Computed values

r²SCAN+rVV10 run on one V atom on a perfect, vacancy-free 1T-PtSe2 ML sheet (freestanding) (remark: not checked against measurements; a trap on the path costs more to leave) finished: ΔE‡ for passage through the sheet, relative to the landing site = 0.27 eV